1. alpha-cristobalite SiO₂(101) with a surface Cl concentration of 4.9 atoms nm⁻², reaction RuCp2 → Ru(C5H5)* + C5H5* (opening one of the surface's Si-O bonds; RuCp2 = bis(cyclopentadienyl)ruthenium), 1.63 nm² supercell: r2SCAN+rVV10 (remark: not checked against measurements; other bonds change too) ΔE_rxn (separated reactants → adsorbed products) 5.30 eV